Computed values

## Co12MoNb3 in P4/mmm, biaxially strained by -1% in the (001) plane
PBE results
strain perpendicular to the (001) plane: 0.909 %

## MnTl2GeTe4 in I-42m, biaxially strained by -2.4% in the (001) plane
PBEsol results
strain perpendicular to the (001) plane: 1.743 %

## HfZrO4 in P-4m2, -1% biaxial strain in the (001) plane
PBE results
strain perpendicular to the (001) plane: 0.447 %

## PbSnO3 in I4/m, -2% biaxial strain in the (001) plane
PBEsol results
strain perpendicular to the (001) plane: 1.402 %

## LuCu4Al8 in I4/mmm, -0.5% biaxial strain in the (001) plane
r2SCAN results
strain perpendicular to the (001) plane: 0.255 %

## ZrHfSiGeO8 in I-4m2, biaxially strained by +1.2% in the (001) plane
PBE results
strain perpendicular to the (001) plane: -0.736 %

## ZrSi5N8 in I-4, +0.75% biaxial strain in the (001) plane
LDA results
strain perpendicular to the (001) plane: -1.147 %

## NbGaSr3O7 in I4mm, biaxially strained by -2% in the (001) plane
PBEsol results
strain perpendicular to the (001) plane: 2.767 %